DFT results

Crystal	Space group	Case	Theory	Remark	Substitution energy [eV]
Ti$_{4}$CN	Cmmm, no. 65	substitutional tungsten impurity at the titanium site (W$_\text{Ti}$) (next to 2 C and 1 N), substitution level 1/16	PET-OMAD-S (machine-learned potential)	-	0.72
ordered Hf$_{0.5}$Ti$_{0.5}$Te$_{2}$	P-3m1, no. 164	substitutional niobium impurity at the hafnium site (Nb$_\text{Hf}$), substitution level 1/4	PBE+D3(BJ)	-	1.21
Co$_{2}$YB$_{2}$	I4/mmm, no. 139	substitutional palladium impurity at the cobalt site (Pd$_\text{Co}$), substitution level 1/10	GGA-PBE	doubtful: it includes the strain energy of another functional's geometry	0.78
Al$_{3}$In$_{3}$SbP$_{2}$As$_{3}$	P31m, no. 157	substitutional zinc impurity at the aluminum site (Zn$_\text{Al}$), substitution level 1/9	GGA-PBE	doubtful: it includes the strain energy of another functional's geometry	0.87
NbTaVC$_{3}$	P3m1, no. 156	substitutional zirconium impurity at the niobium site (Zr$_\text{Nb}$), substitution level 1/4	r²SCAN	doubtful: the cells may differ in a second way, such as a distortion that only some of them made, so their differences needn't come from the stated change	-0.78
GaIn$_{3}$GeTe$_{5}$	C2, no. 5	substitutional arsenic impurity at the tellurium site (As$_\text{Te}$) (site 5 of 5), substitution level 1/15	r²SCAN	-	0.43
Si4C3Ge	Amm2	Sn substituting for Ge, 1 in 4	GGA-PBEsol	-	2.08
Pb$_{3}$SnTe$_{4}$	R3m, no. 160	substitutional bismuth impurity at the tin site (Bi$_\text{Sn}$), substitution level 1/4	rev-vdW-DF2	doubtful: it includes the strain energy of another functional's geometry	0.65
ordered Ga$_{0.5}$Al$_{0.5}$P$_{0.375}$As$_{0.625}$	Pm, no. 6	substitutional silicon impurity at the gallium site (Si$_\text{Ga}$) (site 4 of 4), substitution level 1/8	SevenNet-0 (machine-learned potential)	-	0.71
BiSbTe$_{3}$	R3m, no. 160	substitutional silicon impurity at the bismuth site (Si$_\text{Bi}$), substitution level 1/7	DFT-LDA	doubtful: it includes the strain energy of another functional's geometry	1.11
chalcopyrite Ga$_{0.5}$Al$_{0.5}$P	-	substitutional indium impurity at the aluminum site (In$_\text{Al}$), substitution level 1/8	GGA-PBE	doubtful: it includes the strain energy of another functional's geometry	1.01
ordered Si$_{0.5}$Ge$_{0.25}$Sn$_{0.25}$	P3m1, no. 156	substitutional antimony impurity at the tin site (Sb$_\text{Sn}$), substitution level 1/9	rSCAN	doubtful: it includes the strain energy of another functional's geometry	0.49
ordered Sn$_{0.125}$Si$_{0.375}$Ge$_{0.5}$	R3m, no. 160	substitutional aluminum impurity at the silicon site (Al$_\text{Si}$) (site 1 of 3), substitution level 1/12	SevenNet-0 (machine-learned potential)	-	-0.12
Al$_{2}$NP	R-3m, no. 166	substitutional selenium impurity at the phosphorus site (Se$_\text{P}$), substitution level 1/7	GGA-PBE	-	0.36
BaInBO3F2	P-62c	Zn substituting for B, 1 in 6	GGA-PBEsol	-	6.43
AlB4N4P	R3m	Zn substituting for B (site 4 of 4), 1 in 16	GGA-PBEsol	doubtful: it includes the strain energy of another functional's geometry	3.28
Sn$_{2}$Si$_{3}$CGe$_{4}$	Imm2, no. 44	substitutional indium impurity at the silicon site (In$_\text{Si}$) (site 3 of 3), substitution level 1/9	optB86b-vdW	doubtful: it includes the strain energy of another functional's geometry	0.48
MoHf$_{2}$SiC$_{4}$	P3m1, no. 156	substitutional antimony impurity at the hafnium site (Sb$_\text{Hf}$) (site 1 of 2), substitution level 1/8	GGA-PBEsol	-	3.66
Ti4NbRu5	P4/m	Ta substituting for Ti, 1 in 12	r2SCAN+SOC	doubtful: it includes the strain energy of another functional's geometry	0.89
ordered AlP$_{0.5}$As$_{0.5}$	R3m, no. 160	substitutional zinc impurity at the aluminum site (Zn$_\text{Al}$) (next to 1 As and 3 P), in-plane biaxial strain of +4.5%, (0001) orientation (pseudocubic {111}), 1-in-14 substitution	BLYP	doubtful: it includes the strain energy of another functional's geometry	1.70
cubic Laves phase Zn$_{2}$Hf	-	substitutional scandium impurity at the hafnium site (Sc$_\text{Hf}$), substitution level 1/8	PW91	doubtful: it includes the strain energy of another functional's geometry	-0.30
B20 cobalt monogermanide	-	substitutional zinc impurity at the germanium site (Zn$_\text{Ge}$), substitution level 1/16	AM05	doubtful: it includes the strain energy of another functional's geometry	0.52
Ni$_{4}$Pd$_{3}$Ge$_{4}$Si	Fmm2, no. 42	substitutional zinc impurity at the palladium site (Zn$_\text{Pd}$) (site 1 of 2), substitution level 1/6	SCAN	doubtful: it includes the strain energy of another functional's geometry	0.85
Bi2Sb4Se2Te7	P1	Hf substituting for Bi (next to 2 Se and 4 Te), 1 in 4	PW91	doubtful: it includes the strain energy of another functional's geometry	-1.52
Sn2CdSeTe2	P3m1	Cl substituting for Se, 1 in 4	GGA-PBE	doubtful: it includes the strain energy of another functional's geometry	-0.49
ZnSiN2	R3m	S substituting for N (next to 1 Si), 1 in 14	PW91	doubtful: it includes the strain energy of another functional's geometry	1.96
4H-germanium	-	substitutional arsenic atom (As$_\text{Ge}$) (site 1 of 2), substitution level 1/32	PET-MAD-S 1.6 (machine-learned potential)	-	0.41
GaSrGeH	P3m1, no. 156	substitutional bismuth impurity at the strontium site (Bi$_\text{Sr}$), substitution level 1/9	GGA-PBEsol	-	3.80
ordered ScIn$_{0.5}$Ga$_{0.5}$O$_{3}$	R3, no. 146	substitutional zinc impurity at the gallium site (Zn$_\text{Ga}$), substitution level 1/4	MACE-MPA-0+D3(BJ) (machine-learned potential)	-	2.35
Al$_{4}$RhIr	I4/mmm, no. 139	substitutional zinc impurity at the rhodium site (Zn$_\text{Rh}$), substitution level 1/4	MACE-MPA-0 (machine-learned potential)	-	2.72
ordered Hg$_{0.25}$Zn$_{0.75}$S	P-4m2, no. 115	substitutional copper impurity at the mercury site (Cu$_\text{Hg}$), 1 in every 4, with +1.2% equibiaxial strain parallel to (001) in the ordered crystal's frame	DFT-LDA	doubtful: it includes the strain energy of another functional's geometry	0.54
zinc metasilicate	R32, no. 155	substitutional aluminum impurity at the silicon site (Al$_\text{Si}$), substitution level 1/8	PBEsol+D3(BJ)	doubtful: it includes the strain energy of another functional's geometry	0.69